Calculated properties

compound & symmetry & case & functional & remark & result \\
\hline
ordered Ga$_{0.75}$Al$_{0.25}$Sb & P-43m & vacant Sb site & DD-RSH-CAM & - & transition level above valence band (+1/-1) 0.27 eV; transition level below conduction band (+1/-1) 0.83 eV; transition level above valence band (-1/-3) 0.78 eV; transition level below conduction band (-1/-3) 0.31 eV \\
Ca$_{3}$Al$_{2}$Si$_{3}$O$_{12}$ & Ia-3d & vacant Ca site & DD-RSH-CAM & - & transition level above valence band (0/-1) 2.33 eV; transition level below conduction band (0/-1) 6.85 eV \\
normal spinel magnesium aluminium oxide & - & substitutional Li on the Mg site & DD-RSH-CAM & further charges may be stable & transition level above valence band (+1/0) 1.96 eV; transition level below conduction band (+1/0) 7.34 eV \\
Ba$_{2}$TiSnO$_{6}$ & Fm-3m & substitutional K on the Ba site & DD-RSH-CAM & further charges may be stable & transition level above valence band (+1/0) 1.13 eV; transition level below conduction band (+1/0) 4.45 eV \\